## gaseous SnI2, name: tin diiodide
ωB97X-D3(BJ) results
central atom–ligand distance d(Sn–I): 2.670 Å
angle subtended at Sn by two I atoms: 99 °

## HfZrO4 (Pc), F on O's site next to a vacancy of O, polar orthorhombic phase, Hf and Zr in alternate (001) planes, charge 0, spin 1/2, on the O site with 2 Hf and 1 Zr at a mean 2.11 Å and the O site with 2 Hf and 2 Zr at a mean 2.19 Å, about C1 symmetry, nucleus: Hf with 5 O at 2.09 to 2.22 Å and 1 F at 2.19 Å, 3.21 Å from the atom with the most spin
r²SCAN on HSE06 geometries results
N↑ − N↓ in the atom's Voronoi cell: 0.171 electrons

## TiO<sub>2</sub> in its rutile form, (110) film clamped to the lattice of SnO2, space group Ima2, the ideal rutile cell's axes a ≤ b, single domain at 0 K and fixed strain
r²SCAN+rVV10 with PBEsol's Born charges and ε∞ results
remark: this method missed its lab check; the cell is polar, so this may be a frozen ferroelectric's response; undoped rutile TiO2 comes out much too soft
orientationally averaged static dielectric constant: 83.9
static ε<sub>r</sub> perpendicular to the film surface: 43.8
static dielectric constant along a: 81.6
b-axis static dielectric constant: 81.6
total (ionic + electronic) dielectric constant in the c direction: 88.5

## hydroxylated monoclinic HfO2(-111), with 2.3 terminal OH and 2.3 bridging OH per nm², surface Hf atom (bonded to 6 O, and to O of the adsorbate; 2.0 Å below the adsorbate-free surface's top heavy atom) beside intact adsorbed acetone, coverage 0.76 per nm²
r²SCAN ΔSCF on r²SCAN+rVV10 geometries results
remark: its lab check passed, but had no case like this; its calibration, in a metal, may not carry over; a bond of the surface opens; less sure for a transition metal in a compound
Hf 4f7/2 core-electron binding energy (CEBE) from the adsorbate-free substrate's vacuum level on a scale anchored to one measured line: 21.30 eV

## amorphous In-Ga oxide (In:Ga = 1:2), O atom (bonded to 2 In and 1 Ga; 2.60 Å from the defect) at an O vacancy (charge +2; the missing O was bonded to 4 In; nearest metals In at 2.0 Å, In at 2.2 Å, In at 2.5 Å, Ga at 3.2 Å and In at 3.5 Å)
LAK on r²SCAN geometries results
remark: such values missed their lab check; a learned potential made the glass; includes a lasting rearrangement of the glass
¹⁷O NMR quadrupolar coupling parameter C_Q: 4.25 MHz

## Ba-doped polar orthorhombic Hf<sub>0.5</sub>Zr<sub>0.5</sub>O<sub>2</sub> (Pca2₁) with Ba on 6.25% of cation sites and charge-compensating vacancies on 3.12% of O sites, (111) film, -2% biaxial strain, Hf<sub>15</sub>Zr<sub>15</sub>Ba<sub>2</sub>O<sub>62</sub> SQS cell, single domain, axis 1 = long axis, axis 3 ∥ P (fluorite reference)
r²SCAN+rVV10 results
remark: not checked against measurements
C<sub>11</sub>: 386 GPa
C<sub>22</sub>: 320 GPa
C<sub>33</sub>: 320 GPa
C<sub>23</sub>: 97 GPa
C<sub>13</sub>: 114 GPa
C<sub>12</sub>: 145 GPa

## abstraction reaction MoBr<sub>4</sub> + CH<sub>3</sub> → MoBr<sub>3</sub> + CH<sub>3</sub>Br in the gas phase
r²SCAN-D4//ωB97X-D3(BJ) results
remark: the same calculation in ωB97M-V missed its lab check on transition metals' reaction enthalpies
ΔH<sub>rxn</sub> at 298 K: 18.6 kJ mol⁻¹

## electron-impact dissociative attachment of GeH<sub>2</sub>(NH<sub>2</sub>) gas forming GeH(NH<sub>2</sub>) and H⁻
CCSD(T)//ωB97X-D3(BJ) results
remark: not checked against measurements
thermodynamic threshold (T = 0 K): 0.96 eV

## one Bi atom on free-standing monolayer 1T-SnS2 with one S vacancy in the upper face
r²SCAN+rVV10 results
remark: not checked against measurements; may not be converged; from below, a trap on the path costs more to leave
through-sheet diffusion barrier from above, starting at the landing site: 2.45 eV
activation energy for passing through the sheet from below, starting from the landing site: 1.76 eV

## freestanding (100)-oriented rutile TiO<sub>2</sub> (P42/mnm) film 6 cation layers thick, 2×2 supercell, 8 H<sub>2</sub>O adsorbed on each surface per 54 Å² cell
LDA on r²SCAN+rVV10 geometries results
remark: not checked against measurements; these methods wrongly put other TiO2 phases below rutile
energy relative to bulk rutile (P42/mnm) and isolated H<sub>2</sub>O at 0 K: -495.9 meV per cation

## rutile TiO2 with 1 Hf for Ti in 8 formula units, (110) film at -2% biaxial strain, space group C2/m, the ideal rutile cell's axes a ≤ b
GGA-PBEsol results
remark: the same calculation in PBEsol on the r2SCAN+rVV10 structure missed its lab check; for one orientation of the dopants
optical relative permittivity parallel to a: 6.72
relative permittivity at optical frequencies for E ∥ b: 6.72
high-frequency dielectric constant along c: 8.00

## gaseous Al(OiPr)2, name: diisopropoxoaluminium
binary-encounter-Bethe (BEB) theory on Hartree-Fock orbitals with an ωB97M-V threshold results
remark: not checked against measurements
maximum total electron-impact ionization cross section: 21.2 Å²
electron energy E<sub>max</sub> at peak ionization cross section: 78 eV

## polar orthorhombic (Pca21) Hf0.5Zr0.5O2 with Y on 12.5% of the cation sites, Ge on 6.25% of the cation sites and compensating vacancies on 3.12% of the O sites, stress-free, one quasi-random Hf13Zr13Y4Ge2O62 cell
HSE06 on r²SCAN+rVV10 geometries results
remark: not checked against measurements
calculated energy gap (counting any defect levels): 5.35 eV

## reaction Ti(C6H6)2* → Ti(cyclo[CCHCHCHCHCH])(C6H6)* + H* on Al-terminated γ-TiAl(110)
optB88-vdW//rev-vdW-DF2 results
remark: this method puts whole depositions too far uphill
reaction energy E<sub>rxn</sub>, non-interacting separate adsorbates: -1.12 eV

## nitrogen substituting for oxygen in amorphous indium gallium oxide with In:Ga = 1:1, charge +1, as N bonded to an O, with O bonded to In at 2.18 Å, In at 2.26 Å, and N bonded to Ga at 1.96 Å, Ga at 1.98 Å, Ga at 2.04 Å
r²SCAN results
remark: a learned potential made the glass
O–N bond distance: 1.485 Å
highest local vibrational mode frequency of the defect (harmonic, frozen host): 857 cm-1
Bader effective charge of that O: -0.89 e
Bader effective charge of that N: -0.90 e

## diamond cubic Si (Fd-3m), C–C defect pair (C<sub>i</sub>–C<sub>Si</sub>), charge -1, spin 1/2, about C2v symmetry, nucleus: Si with 4 Si at 2.34 to 2.36 Å, 5.49 Å from the atom with the most spin, mean of 4 alike
DD-PBE0 on HSE06 geometries results
N↑ − N↓ in the atom's Voronoi cell: 0.009 electrons

## C<sub>2</sub>H<sub>2</sub> on the mixed nitrogen/titanium-terminated TiN (100) surface
optB88-vdW//rev-vdW-DF2 results
remark: the same calculation in rev-vdW-DF2 missed its lab check on binding energies
ΔG of adsorption at 200 °C and a pressure of 10 Pa, harmonic adsorbate model: 0.56 eV
ΔG of adsorption at 300 °C and a pressure of 10 Pa, harmonic adsorbate model: 0.81 eV
ΔG of adsorption at 400 °C and a pressure of 10 Pa, harmonic adsorbate model: 1.06 eV

## beta-Si<sub>3</sub>N<sub>4</sub>, Si-site Os, N↑ − N↓ equivalent to 1 μB at q = -5 and 0 μB at q = -6
HISS results
remark: an unsure charge correction; such values missed their lab check
Franck–Condon relaxation energy in charge state -5 after a vertical transition from charge state -6: 0.68 eV
electron–phonon coupling strength (Huang–Rhys factor) in charge state -5, from the geometry of charge state -6: 10
effective phonon energy ħΩ in charge state -5, along the -5/-6 configuration coordinate: 53 meV
Franck–Condon relaxation energy in charge state -6 after a vertical transition from charge state -5: 0.67 eV
electron–phonon coupling strength (Huang–Rhys factor) in charge state -6, from the geometry of charge state -5: 10
effective phonon energy ħΩ in charge state -6, along the -5/-6 configuration coordinate: 54 meV

## cluster of 3 Al atoms on Mo(110), not reacted with the substrate
r²SCAN+rVV10 results
remark: this method missed its lab check
energy of the heaped or upright form less the flat-lying form: 2.07 eV

## alpha-GaN, Fe at an interstitial site, charge +2, spin 2, about Cs symmetry, nucleus: Ga with 4 N at 1.89 to 2.06 Å and 1 Fe at 2.52 Å, 2.52 Å from the atom with the most spin, mean of 2 alike
PBEsol on HSE06 geometries results
remark: the isotropic part lacks core polarization
A<sub>iso</sub>(⁶⁹Ga): -4.65 MHz
dipolar hyperfine coupling T(⁶⁹Ga) (A∥ = A<sub>iso</sub> + 2T): 0.97 MHz

## gaseous cyclopentadiene (CpH), C atom (bonded to H and 2 C; C-C 1.35 to 1.49 Å; one of 2 alike), isolated-molecule calculation
r²SCAN on r²SCAN+rVV10 geometries results
Bader effective charge of carbon in the ground state: 0.06 e
q<sub>Bader</sub>(C) with the core hole (hole charge included): -1.18 e

## perovskite phase of CaTiO<sub>3</sub>, (111) film at 0% biaxial strain, space group Pnma, pseudocubic axes a ≤ b ≤ c
r²SCAN+rVV10 results
remark: not checked against measurements; its symmetry isn't settled
lattice parameter a: 3.796 Å
lattice parameter b: 3.822 Å
lattice parameter c: 3.822 Å
V/f.u.: 55.44 Å3
average cation–anion–cation bond angle between linked octahedra: 154.5 °
largest deviation of α, β or γ from 90°: 0.4 °

## gas-phase dissociative electron attachment e⁻ + Si(nPr)Cl → SiCl⁻ + nPr
r²SCAN-D4//ωB97X-D3(BJ) results
remark: not checked against measurements
thermodynamic threshold (T = 0 K): 1.33 eV

## A-type La<sub>2</sub>O<sub>3</sub>, C at an interstitial site, under the most favourable growth conditions for the dopant, Δμ_C = 0 eV relative to the elemental phase
r²SCAN with HSE06 band edges results
remark: a lower state may be missing; not checked against measurements
charge-state -2 formation energy (E<sub>F</sub> at the VB maximum): 11.66 eV
midgap formation energy: 3.56 eV